Calculations on the reaction CH3OH* → CH2OH* + H* on Mo(110) precovered with 5.3 Cl per nm² (1.12 nm² cell) with harmonic transition-state theory on r2SCAN+rVV10//rev-vdW-DF2 (remark: the same calculation in rev-vdW-DF2 missed its lab check on clean surfaces' barriers; the barrier may be too high, as the path starts above the reactants' lowest state) yield a log10 of the forward rate constant in s⁻¹ at 200 °C of 3.6, a log10 of the forward rate constant in s⁻¹ at 300 °C of 5.2 and a log10 of the forward rate constant in s⁻¹ at 400 °C of 6.3. With harmonic transition-state theory on r2SCAN+rVV10//rev-vdW-DF2, we obtain for the reaction Rh(CH2CHCHCH2)* → Rh* + CH2CHCHCH2* on Rh(100) (remark: the same calculation in rev-vdW-DF2 missed its lab check on barriers) a log10 of the forward rate constant in s⁻¹ at 200 °C of 9.9, a log10 of the forward rate constant in s⁻¹ at 300 °C of 10.4, a log10 of the forward rate constant in s⁻¹ at 400 °C of 10.7 and a log10 k_b (s⁻¹ per site, unit coverages) at 300 °C of 9.1.